orthorhombic Sc2FeIrGa4 [Amm2] by r2SCAN → field gradient Vzz (Ir) 15.0 ×10²¹ V/m², field gradient's asymmetry (Ir) 0.03, quadrupole coupling size (Ir) 297 MHz, highest NQR line (Ir) 148 MHz
trigonal LiAcIr2Ga2 [P-3m1] by r2SCAN → field gradient Vzz (Ir) 8.77 ×10²¹ V/m², field gradient's asymmetry (Ir) 0.00, quadrupole coupling size (Ir) 173 MHz
CoGa2IrO8 [Cmmm] by r²SCAN+U → field gradient Vzz (Ir) -36.8 ×10²¹ V/m², field gradient's asymmetry (Ir) 0.37, quadrupole coupling size (Ir) 725 MHz, highest NQR line (Ir) 371 MHz
orthorhombic LaIrB [Cmce] by r2SCAN → field gradient Vzz (Ir) 42.6 ×10²¹ V/m², field gradient's asymmetry (Ir) 0.98
CaPt3Ga2 [P6/mmm] by r2SCAN → field gradient Vzz (Pt) -11.4 ×10²¹ V/m², field gradient's asymmetry (Pt) 0.55
La2PdPtAu [P21/m] by r2SCAN → field gradient Vzz (Au) -22.5 ×10²¹ V/m², field gradient's asymmetry (Au) 0.44, quadrupole coupling size (Au) 297 MHz, highest NQR line (Au) 153 MHz
orthorhombic PtAg2Au5 [Pbam] by r2SCAN → field gradient Vzz (Pt) -3.72 ×10²¹ V/m², field gradient's asymmetry (Pt) 0.25
LiAcMgPt2 [I-4m2] by r2SCAN → field gradient Vzz (Pt) -26.6 ×10²¹ V/m², field gradient's asymmetry (Pt) 0.42
Cs6Au2BrCl3 [C2/m] by r²SCAN+rVV10 → field gradient Vzz (Au) 1.20 ×10²¹ V/m², field gradient's asymmetry (Au) 0.03, quadrupole coupling size (Au) 15.8 MHz, highest NQR line (Au) 7.92 MHz
rhombohedral Ce2UOs3 [R-3m] by r2SCAN → field gradient Vzz (Os) 39.0 ×10²¹ V/m², field gradient's asymmetry (Os) 0.02, quadrupole coupling size (Os) 810 MHz, highest NQR line (Os) 405 MHz
monoclinic Pt2IrO6 [C2/m] by r²SCAN+rVV10 → field gradient Vzz (Ir) 35.0 ×10²¹ V/m², field gradient's asymmetry (Ir) 0.20, quadrupole coupling size (Ir) 690 MHz, highest NQR line (Ir) 347 MHz
monoclinic Sr3Pt2In3 [C2/m] by r2SCAN → field gradient Vzz (Pt) 30.8 ×10²¹ V/m², field gradient's asymmetry (Pt) 0.23